N_O defect near the interface between amorphous SiO2 and the amorphous InGaZnO4 beneath it (0.8 Å into the amorphous InGaZnO4 from interface 1, at a site bonded to 1 Ga + 1 In + 1 Si) was studied in TASK (remark: one site in one model; a metastable level in HSE06; the glass itself may hold the carrier; includes a wider rearrangement of the stack; not converged with the cell's size; an unsure charge correction; the same calculation in HSE06 missed its lab check), where its (+5/+4) charge transition level above the VBM of amorphous InGaZnO4 equals 2.36 eV and its (+4/+3) charge transition level above the VBM of amorphous InGaZnO4 equals 0.75 eV. Within HSE06, a Ga vacancy with added 3 H near the interface of amorphous Al2O3 on amorphous InGaZnO4 (2.2 Å into the amorphous InGaZnO4 from interface 1) (remark: one site in one model; the glass itself may hold the carrier; includes a wider rearrangement of the stack; an unsure charge correction; this method missed its lab check) is found to have a (+4/+3) charge transition level above the VBM of amorphous InGaZnO4 of 0.71 eV.